Simulation summary

[DD-PBE0 on HSE06 geometries] o-HfO2 (Pca21, orthorhombic), Y_Hf–F_O complex, charge +1, spin 1/2, on the O site with 3 Hf at a mean 2.10 Å, about C1 symmetry, nucleus: Hf with 7 O at 2.04 to 2.22 Å, 2.17 Å from the atom with the most spin (remark: the electron may be partly the host's own; the isotropic part lacks core polarization): Hf-177 isotropic HFCC = -19.6 MHz, axial part (A∥ − A_iso)/2 of the ¹⁷⁷Hf hyperfine tensor = 0.68 MHz
[PBEsol on HSE06 geometries] HfSiO4 (I41/amd, tetragonal), Si_Hf–F_O complex, charge +2, spin 1/2, about C1 symmetry, nucleus: Hf with 8 O at 2.05 to 2.56 Å, 2.15 Å from the atom with the most spin (remark: the isotropic part lacks core polarization): Hf-177 isotropic HFCC = -11.1 MHz, axial part (A∥ − A_iso)/2 of the ¹⁷⁷Hf hyperfine tensor = 0.23 MHz